Within r2SCAN+U, GaV2O5 [P-1] is found to have a ΔE_f of -2.40 eV per atom. the (10-14) ZrNbC2 surface [R-3m] was studied in r2SCAN, where its work function equals 3.53 eV. Within r2SCAN, the (001) TaPd5 surface [C2/m] is found to have a surface energy γ of 1.85 J/m2. (NH4)2TiCl6 [Fm-3m] was studied in derived from HSE06, and from the study of self-trapping (r2SCAN+rVV10, with the carrier's self-interaction removed), with any spin-orbit correction, where its calculated E_g (incl. any SOC shift) − STH level depth equals 1.07 eV. Within r2SCAN+rVV10, CaY6Te8 [Fm-3m] is found to have a ΔE_f of -1.66 eV per atom. An arsenic atom occupying a tellurium lattice site in ordered Mg0.4Cd0.2Zn0.4Te [I-4m2] was studied in the study of a defect (r2SCAN+rVV10, against HSE06's band edges, with one trapped carrier's self-interaction removed), where its formation energy of the defect with the Fermi level at mid-gap, under growth conditions that favour it equals 0.27 eV and its mid-gap defect formation energy minimised over sites and allowed chemical potentials equals 0.27 eV. the (11-20) Mn3Co4Ga surface [R-3m] (slab: large) was studied in r2SCAN, where its E_ads(C) from r2SCAN equals 1.456 eV, its CH3 adsorption energy using the regularized-restored SCAN (r²SCAN) functional equals 0.09 eV and its r²SCAN adsorption energy difference ΔE_C − ΔE_CH3 equals 1.36 eV. Within r2SCAN, the (10-11) surface of La3BeAlS7 [P63] (remark: may be polar) is found to have a surface energy γ of 0.66 J/m2. LaIrIn2 [Cmcm] was studied in r2SCAN, where its ΔE_f equals -0.70 eV per atom. Ag2MgGeS4 [I-4] was studied in r2SCAN, where its theoretical density equals 4.10 g/cm³, its decomposition energy ΔE_d (compound minus competing phases) equals 2 meV atom⁻¹ and its cohesive energy E_c equals 3.53 eV per atom. Within r2SCAN+rVV10, Cs2InCl5 [P4/mmm] is found to have a K_0 of 15 GPa. Within r2SCAN, K2GeSe3 [P-1] is found to have a K_0 of 15 GPa.